DFT results

formula, space group, system, method, result, measured
Zn6Ni, Cmcm, -, r2SCAN, D_calc 7.71 g/cm³; E_hull (compound itself excluded from the hull) 48 meV/atom; crystal binding energy relative to isolated atoms 2.02 eV/atom; DOS(E_F) 0.25 per eV per atom, -
GaInCuAgTe4, I-4, -, r2SCAN+rVV10, D_calc 5.99 g/cm³; crystal binding energy relative to isolated atoms 3.16 eV/atom, -
3R-AgNiO2, R-3m, -, r2SCAN, D_calc 7.29 g/cm³; E_hull (compound itself excluded from the hull) -43 meV/atom; crystal binding energy relative to isolated atoms 4.11 eV/atom; DOS(E_F) 0.41 per eV per atom, -
3R-NbS2, -, -, optB86b-vdW, D_calc 4.50 g/cm³; E_hull (compound itself excluded from the hull) 10 meV/atom; DOS(E_F) 0.93 per eV per atom, "density 4.4 g/cm³ (rhombohedral, 298 K)"
Y2SbSe, R-3m, -, r2SCAN, D_calc 5.85 g/cm³; E_hull (compound itself excluded from the hull) 7 meV/atom; crystal binding energy relative to isolated atoms 5.04 eV/atom; DOS(E_F) 0.37 per eV per atom, -
BiInS2, P21/m, -, HSE06, D_calc 6.08 g/cm³; E_hull (compound itself excluded from the hull) 193 meV/atom, -
Y3Pt2Ga9, Immm, -, r2SCAN, D_calc 8.33 g/cm³; E_hull (compound itself excluded from the hull) 11 meV/atom; crystal binding energy relative to isolated atoms 4.28 eV/atom; DOS(E_F) 0.28 per eV per atom, -
Cd2Ge2AsP3, C2, -, r2SCAN+rVV10, D_calc 4.89 g/cm³; E_hull (compound itself excluded from the hull) 3 meV/atom; crystal binding energy relative to isolated atoms 3.21 eV/atom, -
PtRh48W23, Pm, no spin, r2SCAN, D_calc 15.13 g/cm³; crystal binding energy relative to isolated atoms 6.51 eV/atom; DOS(E_F) 0.549 per eV per atom, -
MgAl2SiN4, I-42m, -, r2SCAN, D_calc 3.21 g/cm³; E_hull (compound itself excluded from the hull) 43 meV/atom; crystal binding energy relative to isolated atoms 5.55 eV/atom, -
In2Ge2O7, P2_1/c, -, r2SCAN+rVV10, D_calc 5.76 g/cm³; E_hull (compound itself excluded from the hull) 47 meV/atom; crystal binding energy relative to isolated atoms 4.88 eV/atom, -
SnAg2Te2Se, Cmc2_1, -, r2SCAN+rVV10, D_calc 5.97 g/cm³; E_hull (compound itself excluded from the hull) 58 meV/atom; crystal binding energy relative to isolated atoms 3.07 eV/atom, -
MoTaTi, C2/m, -, r2SCAN, D_calc 10.72 g/cm³; E_hull (compound itself excluded from the hull) 8 meV/atom; DOS(E_F) 0.91 per eV per atom, -
Ga39Co8Sc8, I4/mmm, no spin, r2SCAN, D_calc 6.72 g/cm³; crystal binding energy relative to isolated atoms 3.71 eV/atom; DOS(E_F) 0.271 per eV per atom, -
CuSmGe, P6_3/mmc, -, r2SCAN, D_calc 7.92 g/cm³; E_hull (compound itself excluded from the hull) -66 meV/atom; DOS(E_F) 0.29 per eV per atom, -
Ca2Sb2S5, P2_1/c, -, r2SCAN+rVV10, D_calc 3.56 g/cm³; E_hull (compound itself excluded from the hull) 1 meV/atom; crystal binding energy relative to isolated atoms 4.10 eV/atom, "density 3.52 g/cm³ (X-ray density, X-ray diffraction)"
Zn2Zr4O, C2/m, -, r2SCAN, D_calc 6.92 g/cm³; E_hull (compound itself excluded from the hull) 26 meV/atom; crystal binding energy relative to isolated atoms 5.10 eV/atom; DOS(E_F) 0.87 per eV per atom, -
IrNi3Sc2, R-3m, -, r2SCAN, D_calc 8.95 g/cm³; E_hull (compound itself excluded from the hull) 14 meV/atom; crystal binding energy relative to isolated atoms 5.48 eV/atom; DOS(E_F) 0.96 per eV per atom, -
Mo3BaTe3, P6_3/m, -, r2SCAN, D_calc 7.22 g/cm³; E_hull (compound itself excluded from the hull) 70 meV/atom; crystal binding energy relative to isolated atoms 4.40 eV/atom, -
Ga2Ti5N3, R-3m, -, r2SCAN, D_calc 5.73 g/cm³; E_hull (compound itself excluded from the hull) 13 meV/atom; crystal binding energy relative to isolated atoms 5.78 eV/atom; DOS(E_F) 0.57 per eV per atom, -
HoSBr, Pmmn, -, optB86b-vdW, D_calc 5.37 g/cm³; E_hull (compound itself excluded from the hull) 5 meV/atom, "density 5.28 g/cm³ (FeOCl type, X-ray density)"
BiGdTe3, R3m, -, r2SCAN+rVV10, D_calc 7.10 g/cm³; E_hull (compound itself excluded from the hull) 30 meV/atom; crystal binding energy relative to isolated atoms 3.77 eV/atom, -
Ca4LiB3N6, Im-3m, -, r2SCAN, D_calc 2.65 g/cm³; E_hull (compound itself excluded from the hull) -41 meV/atom; crystal binding energy relative to isolated atoms 5.43 eV/atom, "density 2.615 g/cm³ (cubic, X-ray density)"
Sm2S3, Pnma, -, HSE06+D3, D_calc 6.06 g/cm³; E_hull (compound itself excluded from the hull) -80 meV/atom, density 5.84 g/cm³ (orthorhombic)